Crystal; Symmetry; System; Theory; Result
xenotime-type scandium orthoarsenate; -; -; r2SCAN0; magnetic moment per atom 0.00 μ_B/atom
In15Au17Zr16; Fmm2, no. 42; -; r2SCAN; bulk modulus K 115 GPa
Zr2Sc5Pb2N6; P6_3/mmc, no. 194; -; r2SCAN+rVV10; formation enthalpy -1.78 eV per atom
CuCdAlTe3; Cm; -; r2SCAN+rVV10; bulk modulus K 52 GPa
ZrSrN2; R-3m, no. 166; neutral Sr-site vacancy; r2SCAN; total magnetic moment difference (cell with one vacancy minus perfect cell) 0.00 Bohr magnetons
CdLaCsTe3; Cmcm, no. 63; -; r2SCAN+rVV10; formation enthalpy -1.37 eV per atom
Sn5Ni3Co2Zr4Sc(20-1); C2, no. 5; -; r2SCAN; work function 3.94 eV
SnOs4Nb4Sb3; P-43m, no. 215; -; r2SCAN; formation enthalpy -0.32 eV per atom
K2ZnZrSeS3; Cm; -; HSE06; "calculated min. direct gap 1.97 eV; calculated fundamental gap including spin–orbit effects 1.96 eV"
CrB-type CoY; -; -; r2SCAN+rVV10; formation enthalpy -0.09 eV per atom
MgSiB2; P42/mmc; -; r2SCAN; atomic volume 11.9 Å^3/atom
TiFe2Sr3O8; P4/mmm, no. 123; -; r2SCAN+U; "G 77 GPa; Young's modulus 197 GPa"
ordered MnCoNiGe0.25Si0.75; P4mm, no. 99; -; r2SCAN; magnetic moment per atom 1.29 μ_B/atom
CdPtHf6; F4_132, no. 210; -; r2SCAN; bulk modulus K 127 GPa
ordered MgIn2Se0.5S3.5; Cm, no. 8; -; r2SCAN; formation enthalpy -1.02 eV per atom
AlPd5Na2I2Br2; I4/mmm, no. 139; -; r2SCAN; calculated band gap 0.00 eV